Calculated properties

Q: What does G0W0@r2SCAN (with r2SCAN's spin-orbit coupling added) give for triclinic Bi3O8Ta in P-1?
A: The calculated least direct gap by G0W0 with spin-orbit coupling is 2.71 eV and the calculated excess of the least direct gap over the band gap by G0W0 with spin-orbit coupling is 0.21 eV.

Task: estimate the G0W0@r2SCAN (with r2SCAN's spin-orbit coupling added) result for rhombohedral Sb2Se3 in R-3m.
Answer: calculated least direct gap by G0W0 with spin-orbit coupling 0.21 eV and calculated excess of the least direct gap over the band gap by G0W0 with spin-orbit coupling 0.00 eV

Q: What does G0W0@r2SCAN (with r2SCAN's spin-orbit coupling added) give for orthorhombic AsS3Sb in Pnma?
A: The calculated least direct gap by G0W0 with spin-orbit coupling is 2.07 eV and the calculated excess of the least direct gap over the band gap by G0W0 with spin-orbit coupling is 0.15 eV.

Q: What does G0W0@r2SCAN (with r2SCAN's spin-orbit coupling added) give for monoclinic InSe (indium(II) selenide) in C2/m?
A: The calculated least direct gap by G0W0 with spin-orbit coupling is 2.34 eV and the calculated excess of the least direct gap over the band gap by G0W0 with spin-orbit coupling is 0.02 eV.